Calculated properties

We ran r²SCAN on Cu2MgMnS4 [I-42m] (at 300 K) and found that its median free path of the heat carriers is 110 nm, its κ-weighted median phonon speed is 2.5 km/s and its median relaxation time τ of the heat carriers is 39 ps. Measurements on Pt (Fm-3m) find a resistivity of 10.6 μΩ cm (face-centered cubic). We ran PBEsol + spin-orbit coupling on fcc Pt and found that its electrical resistivity at 300 K is 9.6 μΩ-cm. When NiZrF6 [R-3] is calculated with r2SCAN+U, the upper limit of the phonon spectrum is 657 1/cm, the ωLO,max at Γ is 657 1/cm, the phonon band centre is 278 1/cm, the Debye temperature from the mean lattice vibrational frequency is 533 K, the width of the largest phonon bandgap is 122 1/cm and the phonon zero-point energy EZP is 51.7 meV per atom. When NbIrSi [Pnma] is calculated with r2SCAN + spin-orbit coupling (remark: The undoped crystal's own electrons and holes change the coefficient by 10 μV/K or more up to 10²¹ per cm³ at 300 K, up to 10²¹ at 600 K and up to 10²¹ at 900 K, and the second set's often at heavier doping and lower temperature too. Those values, of which some even have their sign reversed, hang on the overlap, and on giving electrons and holes the same relaxation time. HSE06 gives these bands no gap), the intrinsic c-axis conductivity per unit relaxation time (σc/τ) at T = 300 K is 42 ×10¹⁸ per Ω m s, the intrinsic c-axis conductivity per unit relaxation time (σc/τ) at T = 600 K is 42 ×10¹⁸ per Ω m s and the intrinsic c-axis conductivity per unit relaxation time (σc/τ) at T = 900 K is 44 ×10¹⁸ per Ω m s. We ran r²SCAN on BiCu2O2(AsO4) [Pnma] (at 300 K) and found that its median free path of the heat carriers is 14 nm, its κ-weighted median phonon speed is 1.9 km/s and its median relaxation time τ of the heat carriers is 8.2 ps. We ran HSE06 + spin-orbit coupling on electrons in stannite CuZn2InS4 [I-42m] and found that its thermopower at 300 K for a doping level of 1e+18 cm⁻³ is -281 μV/K, its thermopower at 300 K for a doping level of 1e+19 cm⁻³ is -113 μV/K and its thermopower at 300 K for a doping level of 1e+20 cm⁻³ is -30 μV/K. We ran r²SCAN on Zn4In2O7 [P63/mmc] and found that its Fröhlich coupling constant α for electrons is 1.10, its binding energy of the electron polaron is 59 meV, its conduction-band polaron mass is 0.25 mₑ, its hole Fröhlich coupling constant is 5.24, its Eb (hole polaron) is 295 meV and its average longitudinal optical (LO) phonon energy is 53 meV. We ran r2SCAN+rVV10 on YbOCl [R-3m] (at 300 K) and found that its lattice thermal conductivity along the a axis is 19 W/mK, its b-axis lattice thermal conductivity is 19 W/mK and its c-axis phonon thermal conductivity kph is 1.6 W/mK. When BaGd2S4 [Pnma] is calculated with r2SCAN+rVV10, the rms vibrational amplitude of barium along a single axis at T = 0 K is 0.038 Å, the rms vibrational amplitude of gadolinium along a single axis at T = 0 K is 0.035 Å and the rms vibrational amplitude of sulfur along a single axis at T = 0 K is 0.052 Å. When LiAs [P21/c] is calculated with HSE06 + spin-orbit coupling, the intrinsic conductivity normalised by the relaxation time τ at 600 K is 0.00060 ×10¹⁸ per Ω m s and the intrinsic conductivity normalised by the relaxation time τ at 900 K is 0.025 ×10¹⁸ per Ω m s. We ran r2SCAN+rVV10 on chalcopyrite CdSnSb2 and found that its phonon band centre is 114 1/cm, its Debye temperature from the mean lattice vibrational frequency is 219 K, its width of the largest phonon bandgap is 10 1/cm, its phonon zero-point energy EZP is 21.3 meV per atom and its specific heat capacity at constant volume cV (T = 298 K) is 0.204 kJ/(kg K). We ran HSE06 + spin-orbit coupling on electrons in KB21H18 [C2] and found that its thermopower at 900 K for a doping level of 1e+18 cm⁻³ is -759 μV/K, its thermopower at 900 K for a doping level of 1e+19 cm⁻³ is -561 μV/K, its thermopower at 900 K for a doping level of 1e+20 cm⁻³ is -362 μV/K and its thermopower at 900 K for a doping level of 1e+21 cm⁻³ is -161 μV/K. When ZrTe5 [Cm] is calculated with r2SCAN and r2SCAN+rVV10 (remark: signs depend on the cell's orientation), the r42^ion is 15.7 pm/V, the r11^ion is -3.03 pm/V, the r51^ion is -5.00 pm/V, the r62^ion is -5.63 pm/V, the r21^ion is -4.92 pm/V and the r53^ion is -1.28 pm/V. We ran r2SCAN+U on MgCo2(PO4)2 [P21/c] and found that its r.m.s. amplitude of vibration of magnesium parallel to the a axis at 298 K is 0.079 Å, its rms vibrational amplitude of Mg in the b direction at 298 K is 0.079 Å, its rms vibrational amplitude of magnesium in the c direction at 298 K is 0.085 Å, its r.m.s. amplitude of vibration of cobalt parallel to the a axis at 298 K is 0.082 Å, its rms vibrational amplitude of Co in the b direction at 298 K is 0.075 Å and its rms vibrational amplitude of cobalt in the c direction at 298 K is 0.083 Å. When Ba2YO3Cl [P4/nmm] is calculated with r²SCAN, the ΔHf is -3.26 eV atom⁻¹. We ran r²SCAN on rock salt TiC and found that its rms vibrational amplitude of titanium along a single axis at T = 298 K is 0.049 Å and its rms vibrational amplitude of carbon along a single axis at T = 298 K is 0.056 Å.